Calculated properties

Formula  System  Method  Remark  Result
Si–Si oxidation by HO2⁻(aq) in silicon modeled as the Si(SiH3)(OH)2-SiH3 cluster  6 further explicit waters, etchant at 1 mol/L, multistep oxidation  ωB97M-V/C-PCM//B3LYP-D4  this method missed its lab check  complexation free energy at 25 °C (reactant complex minus separated reactants) -22.2 kJ/mol; free energy of the Si–O bond-forming transition state TS1 relative to the isolated reactants at 25 °C 10.1 kJ/mol; free energy ΔG of the reaction intermediate referenced to infinitely separated reactants (adduct, 25 °C) -6.6 kJ/mol; second transition-state free energy at 25 °C for silicon–oxygen bond formation with hydrogen transfer and cleavage of the Si–Si and O–O bonds, referenced to infinitely separated reactants 15.5 kJ/mol; Gibbs free energy of the product complex relative to the separated reactants at 25 °C -565.6 kJ/mol
the aqueous cleavage of the Ge-Si bond of GeH2(OH)-SiH3 (a cluster model of SiGe) by HF2⁻ with NH4⁺  3 further explicit waters, etchant at 1 mol/L, its parts already together, direct path with no adduct  ωB97M-V/C-PCM//B3LYP-D4  this method missed its lab check  complexation free energy at 25 °C (reactant complex minus separated reactants) 25.2 kJ/mol; ΔG‡ relative to separated reactants (Ge-F forming, Ge-Si breaking, H transfer, 25 °C) 153.3 kJ/mol; Gibbs free energy of the product complex relative to the separated reactants at 25 °C -17.3 kJ/mol
aqueous oxidation of the Si-Si bond of SiF3-SiH2BH3⁻ (a cluster model of boron-doped silicon) by HO2⁻  3 further explicit waters, etchant at 1 mol/L, multistep oxidation  ωB97M-V/SMD//B3LYP-D4  this method missed its lab check; continuum solvation is poor at so high a charge  complexation free energy at 25 °C (reactant complex minus separated reactants) 23.1 kJ/mol; free energy ΔG of the reaction intermediate referenced to infinitely separated reactants (adduct, 25 °C) -16.0 kJ/mol; second transition-state free energy at 25 °C for silicon–oxygen bond formation with hydrogen transfer and cleavage of the Si–Si and O–O bonds, referenced to infinitely separated reactants 24.7 kJ/mol; Gibbs free energy of the product complex relative to the separated reactants at 25 °C -574.9 kJ/mol
Ga–O bond cleavage in GaF2(H2O)-OGa(OH)2(H2O) (a cluster model of Ga2O3) by H3PO4 in aqueous solution  3 further explicit waters, etchant at 1 mol/L, a path on which the metal first binds the new group  LC-ωPBE-D3(BJ)/SMD//B3LYP-D4  this method missed its lab check; includes the metal's uptake of water; the metal may hold too few waters; forms with a further bridge, which can be much lower, were left out  complexation free energy at 25 °C (reactant complex minus separated reactants) -32.9 kJ/mol; free energy of the Ga–O bond-forming transition state TS1 relative to the isolated reactants at 25 °C -5.1 kJ/mol; Gibbs free energy change from the separated reactants to the bond-intact intermediate bearing a new non-water ligand on the metal center at 25 °C -48.5 kJ/mol; G(TS2) − G(separated reactants) for the Ga–O bond-breaking step at 25 °C -16.1 kJ/mol; Gibbs free energy of the product complex relative to the separated reactants at 25 °C -43.1 kJ/mol
the aqueous cleavage of the Ge-H bond of GeH2(SiH3)-H (a cluster model of SiGe) by HF with H3O⁺  3 further explicit waters, etchant at 1 mol/L, its parts already together, direct path with no adduct  DLPNO-CCSD(T)/CBS//B3LYP-D4 plus ωB97M-V/SMD solvation  this method missed its lab check  complexation free energy at 25 °C (reactant complex minus separated reactants) 35.0 kJ/mol; ΔGTS relative to the free reactants at 25 °C (Ge–F formed, Ge–H broken, 3 H transferred) 148.9 kJ/mol; Gibbs free energy of the product complex relative to the separated reactants at 25 °C 16.4 kJ/mol
aqueous cleavage of the Si-O bond of Si(OH)3-OGe(OH)3 (a cluster model of SiGe's oxide) by HF with HCl  3 further explicit waters, etchant at 1 mol/L, its parts already together, associative path  r²SCAN-D4/SMD//B3LYP-D4  this method missed its lab check  complexation free energy at 25 °C (reactant complex minus separated reactants) 0.4 kJ/mol; free energy of the Si–F bond-forming transition state TS1 relative to the isolated reactants at 25 °C 48.5 kJ/mol; relative Gibbs energy of intermediate 1 (adduct, 25 °C, separated reactants = 0) 19.0 kJ/mol; relative Gibbs energy of TS2 (hydrogen transfer, 25 °C, separated reactants as zero) 21.2 kJ/mol; ΔG of the second intermediate vs. separated reactants (adduct, 25 °C) 9.2 kJ/mol; TS3 free energy vs. free reactants (Si-O bond rupture, 25 °C) 16.4 kJ/mol
aqueous-phase Hf–O bond scission in the cluster model Hf(OH)3–OZr(OH)3 of doped or mixed HfO2, etchant H2O2 with its O–O bond unbroken  3 further explicit waters, etchant at 1 mol/L, a path on which the metal first binds the new group  r²SCAN-D4/SMD//B3LYP-D4  this method missed its lab check; includes the metal's uptake of water; the metal may hold too few waters; forms with a further bridge, which can be much lower, were left out  complexation free energy at 25 °C (reactant complex minus separated reactants) -73.4 kJ/mol; free energy of the Hf–O bond-forming transition state TS1 relative to the isolated reactants at 25 °C -60.2 kJ/mol; free-energy difference at 25 °C (first intermediate, with the bond intact and a non-water entering group attached to the metal, minus separated reactants) -88.2 kJ/mol; Gibbs free energy of the second intermediate (bond intact, new non-water ligand on the metal) relative to the separated reactants at 25 °C -113.6 kJ/mol; ΔG(separated reactants → Int3, 25 °C) with the bond unbroken and a new metal-bound group other than H₂O -112.4 kJ/mol
cleavage of Ge–O in Ge(GeH3)(OH)2–OGeH3 by HF2⁻ (aq.), native Ge oxide cluster model  3 further explicit waters, etchant at 1 mol/L, associative path  ωB97M-V/SMD//B3LYP-D4  this method missed its lab check  complexation free energy at 25 °C (reactant complex minus separated reactants) 13.5 kJ/mol; free energy of the Ge–F bond-forming transition state TS1 relative to the isolated reactants at 25 °C 36.9 kJ/mol; free energy ΔG of the reaction intermediate referenced to infinitely separated reactants (adduct, 25 °C) 28.9 kJ/mol; free-energy change from the separated reactants to the second transition state (Ge–O bond scission accompanied by hydrogen transfer) at 25 °C 41.0 kJ/mol; Gibbs free energy of the product complex relative to the separated reactants at 25 °C 25.3 kJ/mol